Compound & Space group & Case & Theory & Remark & Result & expt. \\
\hline
HgCd$_{2}$O$_{3}$ & R$\bar{3}$m, rhombohedral & - & DFT-r2SCAN & - & volume per atom 15.1 Å3/atom & - \\
ScCrTaO7 & C2/m & - & r2SCAN+rVV10 & - & formation enthalpy -2.67 eV per atom & - \\
MgVCoPd5 & P4/mmm & - & DFT-PBEsol & - & density 9.92 g/cc; signed distance to the hull of all other phases (positive above) 23 meV/atom; DOS(E$_{F}$) 0.55 per eV per atom & - \\
AlSn2Bi & R-3m & - & r2SCAN+rVV10 & - & volume per atom 32.5 Å3/atom & - \\
SrMnO2 & P63mc & - & DFT-r2SCAN & - & maximum on-site magnetic moment 3.79 Bohr magnetons; magnetic polarization J 0.00 T; E(lowest non-FM order) − E(FM) -59 meV per magnetic atom & - \\
NiPd$_{3}$Cu$_{2}$ & P$\bar{3}$m1, trigonal & double counting: fixed, bands: r2scan, kelvin: 600 & r2SCAN+DMFT at 600 K with a fixed double counting, paramagnetic & - & E$_{g}$ (DMFT, paramagnetic) 0.0 eV; largest dynamically screened local magnetic moment along a single axis in the paramagnetic phase (DMFT) 0.70 Bohr magnetons; largest DMFT instantaneous local moment m$_{inst}$ along the spin quantisation axis 1.04 Bohr magnetons & - \\
Co$_{2}$Be (0 1 0) & Pnma, orthorhombic & - & DFT-r2SCAN & - & surface energy σ 2.30 J/m2 & - \\
GdRuO$_{4}$ & Pca2$_{1}$, orthorhombic & - & DFT-r2SCAN & - & incompressibility 113 GPa & - \\
TiSb$_{2}$ & I4/mcm, tetragonal & - & r2SCAN+D4 & - & density 7.53 g/cc; signed distance to the hull of all other phases (positive above) -47 meV/atom; DOS(E$_{F}$) 0.18 per eV per atom & - \\
Sr$_{2}$YMnO$_{5}$ & P$\bar{4}$2$_{1}$m, tetragonal & - & r2SCAN+U & - & density 5.26 g/cc; signed distance to the hull of all other phases (positive above) 62 meV/atom; DOS(E$_{F}$) 0.11 per eV per atom & - \\
Ti7B3 & P21/m & - & DFT-r2SCAN & - & density 4.58 g/cc; signed distance to the hull of all other phases (positive above) 16 meV/atom; DOS(E$_{F}$) 0.56 per eV per atom & - \\
Sn$_{3}$O$_{4}$ & C2/m, monoclinic & - & r2SCAN+rVV10 & - & computed electronic band gap 1.46 eV & Sn3O4 (phase not stated): optical gap = 2.62 eV (hydrothermally grown microspheres) \\
TaCO$_{4}$ & P4$_{2}$/mnm, tetragonal & - & DFT-r2SCAN & - & formation enthalpy -2.25 eV per atom & - \\
TaRuAs (1 1 0) & Pnma, orthorhombic & - & DFT-r2SCAN & - & workfunction 4.68 eV & - \\
LuGaO & R-3m & - & DFT-r2SCAN & - & computed electronic band gap 0.00 eV & - \\
pyrochlore Cd$_{2}$Sb$_{2}$O$_{7}$ & - & - & DFT-r2SCAN & - & volume per atom 12.4 Å3/atom & - \\
HfAsTe & Immm & - & r2SCAN+rVV10 & - & density 9.15 g/cc; signed distance to the hull of all other phases (positive above) 5 meV/atom; cohesive energy 5.01 eV per atom; DOS(E$_{F}$) 0.12 per eV per atom & - \\
CuMg$_{9}$O$_{10}$ & C2/m, monoclinic & - & a test of r2SCAN+U's magnetic order (no splitting calculated) & not an altermagnet & mean AM spin splitting at the HSE06 level 0.000 eV & - \\
Cu$_{3}$AlO$_{6}$ & Pmma, orthorhombic & - & DFT-r2SCAN & - & density 5.41 g/cc; signed distance to the hull of all other phases (positive above) 70 meV/atom; cohesive energy 4.46 eV per atom; DOS(E$_{F}$) 0.10 per eV per atom & - \\
CaNiPd$_{2}$ & P4/mmm, tetragonal & - & DFT-PBEsol & - & incompressibility 115 GPa & - \\
CaPdF$_{4}$ (0 0 1) & I4/mcm, tetragonal & - & DFT-r2SCAN & - & surface energy σ 0.54 J/m2 & - \\
PbGeAs$_{2}$ & I$\bar{4}$2d, tetragonal & start: HSE06 & G₀W₀@HSE06 with spin-orbit coupling & - & G0W0 class margin 1.59 eV; signed inversion gap at the G0W0 level (negative when bands are inverted) 1.59 eV; lasting inversion energy from one-shot GW 1.59 eV & - \\
Tl$_{2}$MoSe$_{4}$ & Pnma, orthorhombic & - & DFT-r2SCAN & - & density 6.15 g/cc; signed distance to the hull of all other phases (positive above) 54 meV/atom; cohesive energy 3.33 eV per atom & - \\
Pd$_{7}$B$_{3}$ & P6$_{3}$mc, hexagonal & - & DFT-r2SCAN & - & incompressibility 189 GPa & - \\